Computed values

HfNb2Si2C5 (space group P3m1, no. 156) by DFT-PBEsol -> DOS within ~0.2 eV of E_F 0.371 states/eV per atom
ScPdNiGa (space group F-43m, no. 216) by DFT (r2SCAN) -> DOS within ~0.2 eV of E_F 0.528 states/eV per atom, average electron speed at the Fermi level 5.630 10⁵ m/s, Voigt–Reuss–Hill shear modulus 36.97 GPa, E_Hill 102.2 GPa, single-crystal elastic constant C11 172.0 GPa, single-crystal elastic constant C12 129.9 GPa
TaTi2Se6 (space group C2/m, no. 12), (001)-plane biaxial strain: -3.6%, cell clamped out of plane by HSE06+D3(BJ) -> DOS within ~0.2 eV of E_F 0.284 states/eV per atom, ΔE vs. the undeformed cell 23.16 meV atom⁻¹, average in-plane stress (σ_xx + σ_yy)/2 (tensile > 0) -5.456 GPa
Hf2MoCd (space group P4/mmm, no. 123), fixed Hf2MoIn cell by HSE12s -> DOS within ~0.2 eV of E_F 0.532 states/eV per atom, average electron speed at the Fermi level 4.647 10⁵ m/s
rhombohedral lanthanum orthoferrite by optB88-vdW -> DOS within ~0.2 eV of E_F 0.691 states/eV per atom, spin polarization around the Fermi energy -58.33 %, largest local magnetic moment (spin contribution) 2.881 μ_B; vs lab value: LaFeO3 (Pnma): ordered moment = 4.6 μB (for Fe)
TiCrAlC (space group P-3m1, no. 164) by WC -> DOS within ~0.2 eV of E_F 0.469 states/eV per atom
Zr2Ir3CuSi4 (space group P-4m2), +1% biaxial strain in the (001) plane by DFT (r2SCAN) -> DOS within ~0.2 eV of E_F 0.397 states/eV per atom, ΔE vs. the undeformed cell 0.917 meV atom⁻¹, average in-plane stress (σ_xx + σ_yy)/2 (tensile > 0) 1.020 GPa
ZrNiAuSi2 (space group I-4m2, no. 119) by r2SCAN+rVV10 -> DOS within ~0.2 eV of E_F 0.337 states/eV per atom
Ni3AuSn2Sb (space group Cm, no. 8), +3% biaxial strain parallel to (001) by TM -> DOS within ~0.2 eV of E_F 0.478 states/eV per atom
BaZnGa2 (space group Cmcm) by DFT-PBEsol -> DOS within ~0.2 eV of E_F 0.345 states/eV per atom, Voigt–Reuss–Hill shear modulus 22.02 GPa, E_Hill 56.85 GPa, Poisson's ratio (Hill) 0.291, v_L (polycrystal) 3.496 km/s, transverse acoustic velocity v_T in polycrystalline form 1.898 km/s
Y2Cu2In (space group P4/mbm, no. 127) by hybrid DFT (HSE06) -> DOS within ~0.2 eV of E_F 0.631 states/eV per atom
Ir7Sn (space group Fm-3m) by revTPSS -> DOS within ~0.2 eV of E_F 0.780 states/eV per atom
TaMo4Ni (space group P3m1) by DFT-PBEsol -> DOS within ~0.2 eV of E_F 1.119 states/eV per atom
Cu2CoAl2 (space group I4/mmm) by DFT (r2SCAN) -> DOS within ~0.2 eV of E_F 0.485 states/eV per atom, spin polarization around the Fermi energy -46.37 %, largest local magnetic moment (spin contribution) 1.669 μ_B
Hg2PbBi5 (space group Cm, no. 8), (010)-plane biaxial strain: +2.4%, cell clamped out of plane by DFT-PBEsol -> DOS within ~0.2 eV of E_F 0.486 states/eV per atom, ΔE vs. the undeformed cell 8.553 meV atom⁻¹, average in-plane stress (σ_xx + σ_yy)/2 (tensile > 0) 1.838 GPa
Pb2Ti2O5 (space group P4/mmm, no. 123) by HSE12s -> DOS within ~0.2 eV of E_F 0.196 states/eV per atom, Voigt–Reuss–Hill shear modulus 48.85 GPa, E_Hill 127.2 GPa, single-crystal elastic constant C11 309.2 GPa, single-crystal elastic constant C12 154.6 GPa, single-crystal elastic constant C13 56.69 GPa
HfAgSi2 (space group P4/nmm, no. 129) by DFT (r2SCAN) -> DOS within ~0.2 eV of E_F 0.383 states/eV per atom, Voigt–Reuss–Hill shear modulus 75.41 GPa, E_Hill 189.4 GPa, single-crystal elastic constant C11 225.4 GPa, single-crystal elastic constant C12 114.6 GPa, single-crystal elastic constant C13 83.43 GPa
Co3PtAl4 (space group Im-3m, no. 229) by PBEsol+SOC -> DOS within ~0.2 eV of E_F 0.477 states/eV per atom, largest local magnetic moment (spin contribution) 0.449 μ_B, maximum on-site orbital magnetic moment (absolute value) 0.016 μ_B
SbB3N4 (space group Amm2) by GFN1-xTB (tight binding) -> DOS within ~0.2 eV of E_F 0.162 states/eV per atom
Pt2Cu3Ga2 (space group R3m, no. 160), fixed Pt2Cu3Al2 cell by SOGGA11 -> DOS within ~0.2 eV of E_F 0.402 states/eV per atom
TaNb9 (space group P4/mmm, no. 123) by DFT (r2SCAN) -> DOS within ~0.2 eV of E_F 1.519 states/eV per atom
PuIr3B2 (space group P6/mmm), +2.4% biaxial strain in the (0001) plane, other dimensions held by HSE12s -> DOS within ~0.2 eV of E_F 0.300 states/eV per atom, spin polarization around the Fermi energy 42.08 %, largest local magnetic moment (spin contribution) 5.129 μ_B, ΔE vs. the undeformed cell 28.66 meV atom⁻¹, average in-plane stress (σ_xx + σ_yy)/2 (tensile > 0) 13.21 GPa
BaIrPtS6 (space group P312, no. 149) by DFT (r2SCAN) -> DOS within ~0.2 eV of E_F 0.900 states/eV per atom
Sr2Zn4GeSi3 (space group P-4m2, no. 115), +2% biaxial strain parallel to (001) by OFR2 -> DOS within ~0.2 eV of E_F 0.241 states/eV per atom, ΔE vs. the undeformed cell 6.155 meV atom⁻¹, average in-plane stress (σ_xx + σ_yy)/2 (tensile > 0) 2.486 GPa